Calculated properties

We ran HSE06 on Ba₃Al₅ (P6₃/mmc, hexagonal) (r2SCAN structure) and found that its ballistic-limit conductance per cross-sectional area, current crossing the (0001) plane is 0.246 ×10¹⁵ S/m², its ballistic-limit conductance per cross-sectional area, current crossing the (101̄0) plane is 0.188 ×10¹⁵ S/m², its ballistic-limit conductance per cross-sectional area, current crossing the (112̄0) plane is 0.190 ×10¹⁵ S/m² and its ballistic-limit conductance per cross-sectional area, current crossing the (101̄1) plane is 0.209 ×10¹⁵ S/m².
When Rh₄Pb₅ (Fmmm, orthorhombic) (r2SCAN structure, axes a < b < c) is calculated with GGA-PBEsol, the ballistic-limit conductance per cross-sectional area, current crossing the (001) plane is 0.344 ×10¹⁵ S/m², the ballistic-limit conductance per cross-sectional area, current crossing the (100) plane is 0.244 ×10¹⁵ S/m², the ballistic-limit conductance per cross-sectional area, current crossing the (010) plane is 0.224 ×10¹⁵ S/m², the ballistic-limit conductance per cross-sectional area, current crossing the (110) plane is 0.247 ×10¹⁵ S/m², the ballistic-limit conductance per cross-sectional area, current crossing the (101) plane is 0.250 ×10¹⁵ S/m² and the ballistic-limit conductance per cross-sectional area, current crossing the (011) plane is 0.253 ×10¹⁵ S/m².
When ScRu₃C (Pm3̄m, cubic) is calculated with r²SCAN (remark: not checked against measurements), the ballistic-limit conductance per cross-sectional area, current crossing the (001) plane is 0.614 ×10¹⁵ S/m², the ballistic-limit conductance per cross-sectional area, current crossing the (110) plane is 0.556 ×10¹⁵ S/m², the ballistic-limit conductance per cross-sectional area, current crossing the (111) plane is 0.560 ×10¹⁵ S/m² and the average Sharvin conductance per unit area over all plane orientations is 0.575 ×10¹⁵ S/m².
We ran r²SCAN on Hf₅Pd₉P₇ (Amm2, orthorhombic) (r2SCAN structure, axes a < c < b) and found that its ballistic-limit conductance per cross-sectional area, current crossing the (111) plane is 0.160 ×10¹⁵ S/m².
When CaRh₂Ge₂ (I4/mmm, tetragonal) (r2SCAN structure) is calculated with HSE06, the ballistic-limit conductance per cross-sectional area, current crossing the (001) plane is 0.490 ×10¹⁵ S/m², the ballistic-limit conductance per cross-sectional area, current crossing the (100) plane is 0.359 ×10¹⁵ S/m², the ballistic-limit conductance per cross-sectional area, current crossing the (110) plane is 0.357 ×10¹⁵ S/m², the ballistic-limit conductance per cross-sectional area, current crossing the (101) plane is 0.386 ×10¹⁵ S/m² and the ballistic-limit conductance per cross-sectional area, current crossing the (111) plane is 0.367 ×10¹⁵ S/m².
When NiAs-type IrSn (P63/mmc) is calculated with HSE06 (remark: not checked against measurements), the ballistic-limit conductance per cross-sectional area, current crossing the (0001) plane is 0.580 ×10¹⁵ S/m², the ballistic-limit conductance per cross-sectional area, current crossing the (101̄0) plane is 0.725 ×10¹⁵ S/m², the ballistic-limit conductance per cross-sectional area, current crossing the (112̄0) plane is 0.713 ×10¹⁵ S/m², the ballistic-limit conductance per cross-sectional area, current crossing the (101̄1) plane is 0.675 ×10¹⁵ S/m² and the average Sharvin conductance per unit area over all plane orientations is 0.660 ×10¹⁵ S/m².
We ran GGA-PBEsol on B1 lanthanum monotelluride (r2SCAN structure) (remark: without dispersion, so weakly bound layers or chains may lie too far apart) and found that its ballistic-limit conductance per cross-sectional area, current crossing the (001) plane is 0.495 ×10¹⁵ S/m², its ballistic-limit conductance per cross-sectional area, current crossing the (110) plane is 0.539 ×10¹⁵ S/m² and its ballistic-limit conductance per cross-sectional area, current crossing the (111) plane is 0.554 ×10¹⁵ S/m².
When LaNi₄Si (Cmmm, orthorhombic) (r2SCAN structure, axes c < a < b) is calculated with LAK, the ballistic-limit conductance per cross-sectional area, current crossing the (001) plane is 0.609 ×10¹⁵ S/m², the ballistic-limit conductance per cross-sectional area, current crossing the (100) plane is 0.494 ×10¹⁵ S/m², the ballistic-limit conductance per cross-sectional area, current crossing the (010) plane is 0.660 ×10¹⁵ S/m², the ballistic-limit conductance per cross-sectional area, current crossing the (110) plane is 0.552 ×10¹⁵ S/m², the ballistic-limit conductance per cross-sectional area, current crossing the (101) plane is 0.564 ×10¹⁵ S/m² and the ballistic-limit conductance per cross-sectional area, current crossing the (011) plane is 0.643 ×10¹⁵ S/m².
When CrB-type niobium monoboride (r2SCAN structure, axes c < a < b) is calculated with LAK, the ballistic-limit conductance per cross-sectional area, current crossing the (001) plane is 0.569 ×10¹⁵ S/m², the ballistic-limit conductance per cross-sectional area, current crossing the (100) plane is 0.445 ×10¹⁵ S/m², the ballistic-limit conductance per cross-sectional area, current crossing the (010) plane is 0.554 ×10¹⁵ S/m², the ballistic-limit conductance per cross-sectional area, current crossing the (110) plane is 0.460 ×10¹⁵ S/m², the ballistic-limit conductance per cross-sectional area, current crossing the (101) plane is 0.497 ×10¹⁵ S/m² and the ballistic-limit conductance per cross-sectional area, current crossing the (011) plane is 0.569 ×10¹⁵ S/m².
When BaTl₂ (P6₃/mmc, hexagonal) (r2SCAN structure) is calculated with HSE06, the ballistic-limit conductance per cross-sectional area, current crossing the (0001) plane is 0.0513 ×10¹⁵ S/m², the ballistic-limit conductance per cross-sectional area, current crossing the (101̄0) plane is 0.0736 ×10¹⁵ S/m², the ballistic-limit conductance per cross-sectional area, current crossing the (112̄0) plane is 0.0739 ×10¹⁵ S/m² and the ballistic-limit conductance per cross-sectional area, current crossing the (101̄1) plane is 0.0698 ×10¹⁵ S/m².
When dinickel boride (Ni₂B) (I4/mcm, tetragonal) is calculated with RPBE (remark: not checked against measurements), the ballistic-limit conductance per cross-sectional area, current crossing the (001) plane is 1.05 ×10¹⁵ S/m², the ballistic-limit conductance per cross-sectional area, current crossing the (100) plane is 0.805 ×10¹⁵ S/m², the ballistic-limit conductance per cross-sectional area, current crossing the (110) plane is 0.864 ×10¹⁵ S/m², the ballistic-limit conductance per cross-sectional area, current crossing the (101) plane is 1.01 ×10¹⁵ S/m², the ballistic-limit conductance per cross-sectional area, current crossing the (111) plane is 0.992 ×10¹⁵ S/m² and the average Sharvin conductance per unit area over all plane orientations is 0.943 ×10¹⁵ S/m².
We ran GGA-PBEsol on BaRh₃Pb₆ (Cmcm, orthorhombic) (r2SCAN structure, axes c < a < b) and found that its ballistic-limit conductance per cross-sectional area, current crossing the (111) plane is 0.391 ×10¹⁵ S/m².